Computed values

1. Rh (metallic rhodium) (space group Fm-3m), uniaxial tension along [100] superimposed on a constant hydrostatic pressure of 8 GPa, other stress components relaxed, stress and strain relative to the hydrostatic state: r2SCAN (remark: run without spin, though a magnetic state lies lower at the highest stress; past the first instability in r2SCAN) lowest phonon frequency (over a small supercell's wavevectors without the translations, negative if imaginary, at 12.5% tensile strain) -1.63 THz, lowest phonon frequency (over a small supercell's wavevectors without the translations, negative if imaginary, at 15% tensile strain) -2.75 THz, lowest phonon frequency (over a small supercell's wavevectors without the translations, negative if imaginary, at 25% tensile strain) -4.20 THz
2. Ru (elemental ruthenium) (space group P6<sub>3</sub>/mmc), open step edge parallel to [1-100] between (0001) terraces, average of the two alternating single-layer steps on the unreconstructed stepped (11-28) surface with 5.4 Å wide terraces: LDA on rescaled PBEsol geometries (remark: such dipoles came out smaller than the few measured ones) step dipole moment per period (positive if it lowers the work function) 0.381 D
3. gaseous Mg(OH)(OtBu)⁺, doublet, cation of: (tert-butoxo)(hydroxo)magnesium: ωB97X-D3(BJ) shortest Mg-O distance (center to ligand) 1.725 Å, longest Mg-O distance (center to ligand) 1.888 Å, O-Mg-O angle 176 degrees
4. amorphous In-Ga-Zn oxide (In:Ga:Zn = 2:1:1), Ga atom (bonded to 4 O; 2.57 Å from the defect) at an O vacancy (charge +2; the missing O was bonded to 1 In and 2 Ga; nearest metals In at 2.0 Å, Ga at 2.6 Å, Ga at 2.7 Å, Zn at 3.1 Å and Zn at 3.3 Å): HSE06 on r2SCAN geometries (remark: such values missed their lab check; a learned potential made the glass; the sign means little, as η is near 1) quadrupole coupling C_Q of ⁷¹Ga -27.7 MHz
5. gas-phase dissociation Hf(OMe)4(NCMe) → Hf(OMe)3(NCMe) + OCH3, NCMe: acetonitrile: r2SCAN-D4//ωB97X-D3(BJ) (remark: not checked against measurements) bond dissociation energy at 0 K 3.92 eV
6. substitutional Ni on one Si site 0.6 Å below the Si-terminated C54-TiSi<sub>2</sub>(111) surface, indexed with a < b < c, Ni off-site after relaxation: rev-vdW-DF2 (remark: this method missed its lab check on pure metals; the clean surface is partly reconstructed) substitution energy (Ni taken from ferromagnetic solid Ni, Si returned to solid Si) 0.41 eV, segregation energy (from the like site 4.4 Å deep, negative if this site is favored) -0.27 eV
7. α-cristobalite SiO2(101) with 4.9 single silanols per nm², reaction O-SiH2I* + NH2 → O-SiHI* + NH3 (hydrogen abstraction by a radical; following O-H* + SiH2I2 → O-SiH2I* + HI; the grafted Si is bonded to one O of the surface), 1.63 nm² cell: transition-state theory on r2SCAN+rVV10 (remark: not checked against measurements; depends by tenths of an eV on whether the radical is hydrogen-bonded; depends on whether the radical takes a hydrogen bond) log10 of the rate constant of crossing the barrier in s⁻¹ (from the adsorbed state, 100 °C) 11.0, log10 of the rate constant of crossing the barrier in s⁻¹ (from the adsorbed state, 200 °C) 11.1, log10 of the rate constant of crossing the barrier in s⁻¹ (from the adsorbed state, 300 °C) 11.2, log10 of the rate constant of crossing the barrier in s⁻¹ (from the adsorbed state, 400 °C) 11.3
8. bond scission of adsorbed CF<sub>3</sub>C(O)O that gives CF<sub>2</sub>C(O)O* and F* on copper (111): optB88-vdW//rev-vdW-DF2 (remark: the same calculation in rev-vdW-DF2 missed its lab check) activation barrier from the adsorbed reactant 1.28 eV
9. CHC-covered Si-terminated CoSi<sub>2</sub>(111), A = 1.12 nm²: rev-vdW-DF2 (remark: not checked against measurements; the surface itself rearranges; at best metastable in rev-vdW-DF2; may be far too high, as forms that rebuild the surface were set aside) mean formation energy per adsorbate (13.5 per nm², against CH4(g) and H2(g)) 3.90 eV
10. splitting of Fe(CO)<sub>4</sub>(NH<sub>3</sub>)⁺ in vacuum into neutral Fe(CO)<sub>3</sub>(NH<sub>3</sub>) and the CO cation: ωB97M-V//ωB97X-D3(BJ) (remark: not checked against measurements; the double hybrid and the other functionals disagree; far from the other functionals) dissociation energy at 0 K 8.75 eV
11. a-InGaZnO<sub>4</sub> (low density, 5.24 g/cc), Zn atom (bonded to 4 O; 2.32 Å from the defect) at an O vacancy (charge +2; the missing O was bonded to 2 Ga and 1 Zn; nearest metals Ga at 1.8 Å, Ga at 2.0 Å, Zn at 2.3 Å, Zn at 3.0 Å and Zn at 3.7 Å): r2SCAN (remark: such values missed their lab check; a learned potential made the glass; includes a lasting rearrangement of the glass) quadrupole coupling C_Q of ⁶⁷Zn -30.9 MHz, field-gradient asymmetry η 0.80
12. gas-phase reaction Al(MeCp)Cl2 → AlHCl2 + cyclo[C(CH2)CHCHCHCH]: CCSD(T)//PBE0-D3(BJ) (remark: the same calculation in ωB97M-V missed its lab check on main-group barriers; a bond opens before this saddle, over an unknown barrier) activation enthalpy at 298 K (one step) 209.9 kJ/mol
13. diamond cubic Si (space group Fd-3m), B on Si's site next to interstitial Cr, in its lowest form at each charge: HSE06 transition level above valence band (+1/0) 0.09 eV, pressure coefficient of the transition level's height above the valence band (+1/0) -2 meV/GPa, pressure coefficient of the transition level's depth below the conduction band (+1/0) -16 meV/GPa
14. amorphous oxide of In and Ga in the atomic ratio 2:1, O atom (bonded to 4 In; 2.87 Å from the defect) at an O vacancy (charge +2; the missing O was bonded to 2 In and 1 Ga; nearest metals Ga at 1.8 Å, In at 2.5 Å, In at 2.6 Å, In at 2.9 Å and In at 3.4 Å): r2SCAN (remark: not checked against measurements; a learned potential made the glass; includes a lasting rearrangement of the glass; without the cell's charged background, about 0.2 eV higher per unit of positive charge; with the core hole its sign may differ) initial-state O 1s binding-energy shift (relative to its element's mean in the defect-free film) -0.09 eV, initial-state O 1s binding-energy shift (relative to the same atom without the defect) 0.19 eV
15. polar orthorhombic HfO<sub>2</sub> containing Ce on 12.5% of the cation sites in a planar arrangement, adjacent cation planes normal to the a axis being filled in turn, σ = 0, Hf<sub>28</sub>Ce<sub>4</sub>O<sub>64</sub> supercell: r2SCAN+rVV10 mean Bader charge of Ce 2.41 e, mean Bader charge of Hf 2.73 e, mean Bader charge of O -1.34 e
16. amorphous TiO<sub>2</sub> surface with an OH density of 4.1 nm⁻², reaction O-H* + HfCl4 → O-HfCl3* + HCl at a full inhibitor layer of acetylacetone (enol) (bound by Hacac + OH* → C5H7O2* + H2O; 2.0 per nm²), less one molecule per cell,, supercell area of 1.46 nm²: r2SCAN+rVV10 (remark: not checked against measurements; one patch of a glass that a learned potential made) transition-state energy (relative to the separated reactants) -0.92 eV, activation barrier (from the adsorbed state) 0.77 eV, shift of the transition-state energy by the inhibitor (inhibited less uninhibited surface, each at its best site) 0.55 eV, reaction energy (from the separated reactants to the adsorbed products) -1.45 eV, reaction energy (from the separated reactants to the separated products) -1.01 eV
17. surface-fluorinated monoclinic ZrO<sub>2</sub>(-111) (F coverage: 18.0 atoms/nm²), ligand transfer F* + SiHCl(CH3)2 → Cl* + SiHF(CH3)2, which hands Cl to a top Zr atom (originally bonded to 5 F and 3 O), cell area 1.33 nm²: ωB97M-V//r2SCAN+rVV10 (remark: not checked against measurements; includes a rearrangement after desorption; the ligand ends on another atom; the starting site has a lower form; the surface is metastable, as it has a lower form) desorption energy of the gaseous product -0.34 eV
18. monoclinic HfO<sub>2</sub>(-111) ALD starting surface with 2.3 terminal hydroxyls and 2.3 bridging hydroxyls (OH) per nm², reaction O-H* + HfBr4 → O-HfBr3* + HBr (first ligand exchange), surface supercell of 1.31 nm²: rev-vdW-DF2//r2SCAN+rVV10 (remark: not checked against measurements; other bonds change too) reaction energy (from the separated reactants to the separated products) -1.49 eV, reaction energy (from the separated reactants to the adsorbed products, before desorption) -2.06 eV, desorption energy of the gaseous product 0.58 eV
19. gas-phase formation of MoF<sub>5</sub>I and SiH<sub>2</sub>FI from MoF<sub>6</sub> and SiH<sub>2</sub>I<sub>2</sub> via ligand exchange: ωB97X-D3(BJ) Mo-F distance (reacting bond in the first reactant) 1.82 Å, Mo-F Mayer bond order (reacting bond in the first reactant) 0.97, Hirshfeld charge on the Mo in the first reactant 1.15 e, Si-I distance (reacting bond in the second reactant) 2.41 Å, Si-I Mayer bond order (reacting bond in the second reactant) 1.18, Hirshfeld charge on the Si in the second reactant 0.24 e
20. β-Si<sub>3</sub>N<sub>4</sub>(0001) with surface densities of 6.0 nm⁻² for NH<sub>2</sub> and 6.0 nm⁻² for NH, band of the bend of NH bonded to two Si (the lower in wavenumber of 2 such; one mode per cell) at the reacting site before the step N-H* + SiMe2(NMe2)2 → N-SiMe2(NMe2)* + HNMe2, simulation cell of 1.5 nm²: PBEsol (remark: not checked against measurements; less sure, as it couples to atoms that were held) infrared intensity (per cell, field normal to the surface) 13 km/mol
21. Si–O hydrolysis (cluster: Si(OH)F<sub>2</sub>-OSi(OH)<sub>3</sub>, model for: SiO<sub>2</sub>, reagent and solvent: water), model with 3 extra explicit waters, reacting associatively in pure water: r2SCAN-D4/SMD//B3LYP-D4 (remark: this method missed its lab check) Gibbs energy of the third intermediate relative to the separated reactants (adduct, 25 °C) 25.7 kJ/mol, Gibbs energy of the fourth transition state relative to the separated reactants (Si-O breaks, 25 °C) 31.6 kJ/mol, Gibbs energy of the product complex relative to the separated reactants (25 °C) 3.8 kJ/mol
22. amorphous mixed oxide of indium, gallium and zinc in the atomic proportions 5:1:6, Zn atom (bonded to 5 O; to 4 O without the defect; 3.64 Å from the defect) at an O vacancy (charge +2; the missing O was bonded to 1 In and 3 Zn; nearest metals Zn at 2.0 Å, In at 2.3 Å, Zn at 2.4 Å, Zn at 2.5 Å and In at 3.6 Å): r2SCAN (remark: such values missed their lab check; a learned potential made the glass) quadrupole coupling C_Q of ⁶⁷Zn 14.5 MHz, field-gradient asymmetry η 0.66
23. Cu<sub>2</sub>O(100) with a bridging OH density of 5.6 nm⁻², as a model of the native oxide on Cu, reaction Ru(EtCp)(NC4H4) → C11H12NRu* + H* (by C-H scission; Ru(EtCp)(NC4H4) = (ethylcyclopentadienyl)(pyrrolyl)ruthenium), A = 1.43 nm², P = 10 Pa: transition-state theory on rev-vdW-DF2//r2SCAN+rVV10 (remark: this method missed its lab check on sticking probabilities; with estimated vibrations) log10 of the rate constant of the reaction from the adsorbed state in s⁻¹ (250 °C) -1.1
24. gas-phase oxidative addition Ru(tmm)(CO)2 + CH3CH2I → Ru(C2H5)(tmm)I(CO)2, tmm: trimethylenemethane: transition-state theory with Eckart tunneling on PW6B95-D3(BJ)//ωB97X-D3(BJ) (remark: the same calculation in ωB97M-V missed its lab check on rates; may be far slower at low pressure; backside and radical paths weren't searched) log10 of the rate constant in cm³ molecule⁻¹ s⁻¹ (100 °C, high-pressure limit) -23.2, log10 of the rate constant in cm³ molecule⁻¹ s⁻¹ (200 °C, high-pressure limit) -21.5, log10 of the rate constant in cm³ molecule⁻¹ s⁻¹ (300 °C, high-pressure limit) -20.4, log10 of the rate constant in cm³ molecule⁻¹ s⁻¹ (400 °C, high-pressure limit) -19.6